Simulation summary

When ZnPd$_{2}$Mg$_{6}$(11$\bar{2}$0) (P$\bar{3}$m1) (4.6-Å-thick slab) is calculated with HSE06 hybrid DFT, the theoretical electronic band gap is 0.0 eV.
When Ga incorporated on the Ge sublattice (Ga$_\text{Ge}$) in V$_{4}$GeSe$_{8}$ (F$\bar{4}$3m) (1 out of 4) is calculated with HSE06 hybrid DFT, the maximum site-projected spin moment is 2.068 μB.
We ran r2SCAN meta-GGA on Zn$_{2}$AuTi(110) (F$\bar{4}$3m) (4.4-Å-thick slab) and found that its electron work function is 4.4 eV.
We ran r2SCAN meta-GGA on Al$_{5}$In$_{2}$As$_{4}$Sb$_{3}$ (Cm) and found that its unit-cell edge length a is 7.355 Å, its cell parameter along the b axis is 4.247 Å and its cell length c is 24.46 Å.
We ran HSE06 hybrid DFT on Ga$_{4}$InSb$_{5}$(100) (Imm2) (8.8-Å-thick slab) and found that its average nearest-neighbor distance is 2.666 Å, its separation of the film's two opposite outermost atomic planes is 7.321 Å and its minimum interatomic distance is 2.635 Å.
When a neutral vacancy on the Ti sublattice (VTi) (site 1 of 2) in GaTi$_{6}$Si (P$\bar{6}$m2) (24-atom simulation cell) is calculated with DFT (PBEsol), the average DOS within approximately ±0.4 eV of the Fermi level is 1.086 states/eV per atom.
When P substituting for S (site 1 of 3) in a sheet of InAlS3 (1 in 24) is calculated with HSE06 hybrid DFT (remark: doubtful), the VBM depth below vacuum is 7.0 eV.
We ran r2SCAN meta-GGA on Ge$_{11}$C(100) (C2) (8.1-Å-thick slab) and found that its average nearest-neighbor distance is 2.321 Å, its separation of the film's two opposite outermost atomic planes is 6.650 Å and its minimum interatomic distance is 1.998 Å.
We ran r2SCAN meta-GGA on La3CoBi (I4/mcm) and found that its average DOS within approximately ±0.2 eV of the Fermi level is 0.568 states/eV per atom.
When GaPt$_{3}$Fe(001) (C2/c) (4.4-Å-thick slab) is calculated with r2SCAN meta-GGA, the surface energy σ is 1.5 J m⁻².
When a (110) surface slab of Al$_{2}$Ca$_{4}$N (thickness: approx. 8 Å, indexing: ordered cell) is calculated with HSE06 hybrid DFT, the theoretical electronic band gap is 0.0 eV.
When InAg$_{2}$ScO$_{4}$(10$\bar{1}$0) (P$\bar{3}$m1) (11.2-Å-thick slab) is calculated with r2SCAN meta-GGA, the theoretical electronic band gap is 1.1 eV.
When PtCo$_{2}$Ti (P4$_{2}$/mmc) is calculated with r2SCAN meta-GGA (remark: doubtful), the average DOS within approximately ±0.4 eV of the Fermi level is 0.514 states/eV per atom, the degree of spin polarisation around E$_{F}$ is -81.09 % and the maximum site-projected spin moment is 1.427 μB.
We ran PET-OMAD-S (machine-learned potential) on AgAl$_{3}$Cu$_{12}$ (C2/m) (remark: doubtful) and found that its cell volume per atom is 12 Å^3/atom.
We ran r2SCAN meta-GGA on a neutral Ti vacancy (site 2 of 3) in NbTi5Si6 (Immm) (24-atom cell) (remark: doubtful: the average over energy may be far from the value at the Fermi level itself, and can even change the other way) and found that its average DOS within approximately ±0.4 eV of the Fermi level is 0.563 states/eV per atom.
When Fe3Pt4Ni2 (C2/m) is calculated with EAM (force field), the Hill shear modulus is 36.34 GPa, the E$_{VRH}$ is 102.2 GPa, the Poisson's ratio (Voigt–Reuss–Hill average) is 0.407, the speed of sound (longitudinal, polycrystalline) is 3.821 km/s, the transverse wave speed c$_{T}$ in a polycrystalline solid is 1.516 km/s and the Debye temperature from elastic constants is 220.8 K.